DFT results

crystalline Zr3HfN4 on amorphous Al2O3 with 2 O/nm² between them was studied in r2SCAN with HSE06 band edges (remark: a learned potential made the glass; doubtful), where its φ$_{Bp}$ equals 4.612 eV.

Within DFT (r2SCAN), the PdTe/β-Ga$_2$O$_3$ (001) interface is found to have an interfacial energy of 1.66 J/m^2.

an I$\bar{4}$3d Cu$_{15}$Si$_4$ (110)/Pm$\bar{3}$m ScF$_3$ (110) stack was studied in r2SCAN+rVV10, where its shortest interatomic distance across the interface equals 1.95 angstrom and its interface dipole (ID) equals -1.88 eV.

Within HSE06+SOC, In0.75Ga0.25As0.8125Sb0.1875/In0.625Al0.375As on InP(001) is found to have a CBO (In$_{0.625}$Al$_{0.375}$As − In$_{0.75}$Ga$_{0.25}$As$_{0.8125}$Sb$_{0.1875}$) of 0.407 eV, a VBO (In$_{0.75}$Ga$_{0.25}$As$_{0.8125}$Sb$_{0.1875}$ − In$_{0.625}$Al$_{0.375}$As) of 0.516 eV, a computed energy gap of In$_{0.75}$Ga$_{0.25}$As$_{0.8125}$Sb$_{0.1875}$ of 0.226 eV and a computed energy gap of In$_{0.625}$Al$_{0.375}$As of 1.149 eV.

P63/mmc ScAl3C3(10-12) on F-43m BP(110) was studied in r2SCAN+rVV10, where its work of separation W$_{sep}$ equals 2.31 J/m^2, its shortest interatomic distance across the interface equals 1.66 angstrom and its interface dipole (ID) equals -1.47 eV.

the Er$_5$Si$_3$/Si (001) interface, with interfacial Ba was studied in DFT (r2SCAN), where its interfacial energy equals 0.46 J/m^2.

a Pm$\bar{3}$m RuAl (110)/Pm$\bar{3}$m CsCl (110) stack was studied in r2SCAN+rVV10 (remark: this method failed a lab check: work of separation), where its work of separation W$_{sep}$ equals 0.54 J/m^2.

Within r2SCAN+rVV10, a Pm$\bar{3}$m RuAl (100)/I$\bar{4}$2d ZnSiAs$_2$ (100) stack is found to have a shortest interatomic distance across the interface of 2.28 angstrom and an interface dipole (ID) of -0.19 eV.